Hf2ZrTiSe8 in C2/m, monoclinic, In_Hf, 1 in 8; MACE-MPA-0+D3(BJ) (machine-learned potential); substitution energy 3.6 eV
Hg3ZnSe2Te2 in Pm, monoclinic, As_Te (next to 4 Hg), 1 in 8; LDA (remark: doubtful: it includes the strain energy of another functional's geometry); substitution energy 0.6 eV
scheelite calcium wolframate, Au_W, 1 in 8; SOGGA (remark: doubtful: it includes the strain energy of another functional's geometry); substitution energy 13.1 eV
NiAs-type titanium monosulphide, vanadium at the titanium position, 1 in 18; MS-PBEl (remark: doubtful: it includes the strain energy of another functional's geometry); substitution energy 1.2 eV
AgIn in P6/mmm, hexagonal, Pb_Ag, 1 in 18; r2SCAN+SOC (remark: doubtful: it includes the strain energy of another functional's geometry); substitution energy 1.1 eV
La10Ge3As3 in P-62m, hexagonal, Si_Ge, 1 in 6; rev-vdW-DF2 (remark: doubtful: it includes the strain energy of another functional's geometry); substitution energy 0.4 eV
TaIr in Pmma, orthorhombic, Cu_Ir (site 1 of 2), 1 in 12; HSE06; substitution energy 1.8 eV
LaPtPdIn in P-6m2, hexagonal, Ni_Pt, 1 in 8; HSE06; substitution energy 1.5 eV
Sb2AsS2 in C2/m, monoclinic, Al_As, 1 in 6; r2SCAN+D3(BJ); substitution energy 0.7 eV
Sn3Ge4Si5 in Pm, Pb substituting for Si (site 3 of 5), 1 in 10; PBEsol; substitution energy 0.8 eV
MgPt5As in P4/mmm, Sb substituting for As, 1 in 4; vdW-DF (remark: doubtful: it includes the strain energy of another functional's geometry); substitution energy 0.2 eV
rhombohedral BiFeO3 in R3c, Lu substituting for Bi, 1 in 8; r2SCAN+rVV10 (remark: doubtful: it includes the strain energy of another functional's geometry); substitution energy -6.0 eV
Ba2LaTaO6 in R-3, rhombohedral, Lu_Ba, 1 in 8; BEEF-vdW (remark: doubtful: it includes the strain energy of another functional's geometry); substitution energy 1.8 eV
NbMo2Se4Te2, Bi_Mo (next to 6 Se) in a sheet, 1 in 6; r2SCAN+rVV10; substitution energy 3.3 eV
Ba7Al13 in P-3m1, trigonal, Ga_Al (6-fold site), 1 in 26; PET-MAD-S 1.6 (machine-learned potential); substitution energy -0.3 eV
BaN6 in P21/m, La substituting for Ba, 1 in 4; r2SCAN+D4 (remark: doubtful: it includes the strain energy of another functional's geometry); substitution energy 1.2 eV
MgAg2TeSe4 in Imma, orthorhombic, In_Mg, 1 in 4; PBEsol; substitution energy 1.0 eV
LaRu2Ga2 in I4/mmm, tetragonal, Pt_Ru, 1 in 10; r2SCAN; substitution energy -1.9 eV
YCu2BiO2Se2 in P4mm, tetragonal, Ti_Y, 1 in 4; r2SCAN+D3(BJ); substitution energy 2.8 eV
Ga7P4As3 in Cm, monoclinic, Hg_Ga (site 7 of 7), 1 in 14; optB86b-vdW (remark: doubtful: it includes the strain energy of another functional's geometry); substitution energy 1.8 eV
Ba3SrNb2O9 in P-3m1, Cl substituting for O (6-fold site), 1 in 18; HSE06 (remark: doubtful: it includes the strain energy of another functional's geometry); substitution energy 3.6 eV
Hf2RuRh in Fm-3m, Pd substituting for Rh, 1 in 8; SevenNet-l3i5 (machine-learned potential); substitution energy 0.7 eV
Ti4In2C in I41/amd, tetragonal, Mo_Ti (13-fold site), 1 in 16; LDA (remark: doubtful: it includes the strain energy of another functional's geometry); substitution energy 0.9 eV
MgC2 in P42/mnm, Mo substituting for Mg, 1 in 16; MACE-MPA-0 (machine-learned potential); substitution energy 2.2 eV
CdZnGe2As4 in I-4, tetragonal, Si_Ge (site 2 of 2), 1 in 8; HSE06 (remark: doubtful: it includes the strain energy of another functional's geometry); substitution energy -0.1 eV
YMn2PN in Cmcm, orthorhombic, Lu_Y, 1 in 6; PBEsol; substitution energy 0.2 eV
WMo2Cr in P4/mmm, tetragonal, Fe_Mo, 1 in 16; r2SCAN (remark: doubtful: the cells may be in different spin or electronic states, so their differences needn't come from the stated change); substitution energy 0.6 eV
LaPt2PdSi2 in C2/m, Au substituting for Pt, 1 in 8; optB88-vdW (remark: doubtful: it includes the strain energy of another functional's geometry); substitution energy 1.3 eV
AgAlS2 in P3m1, Sn substituting for Al, 1 in 9; HSE06 (remark: doubtful: it includes the strain energy of another functional's geometry); substitution energy 3.0 eV
Sn2Pt2S5Se3 in Pm, monoclinic, Sb_S (site 2 of 5), 1 in 10; r2SCAN+D3(BJ)-ATM; substitution energy 1.7 eV
alpha-arsenic(III) telluride in C2/m, monoclinic, Al_As (3-fold site), 1 in 12; rVV10; substitution energy -0.6 eV
InAlTe3 in R3m, rhombohedral, Ge_Al, 1 in 7; HSE06 (remark: doubtful: it includes the strain energy of another functional's geometry); substitution energy 0.4 eV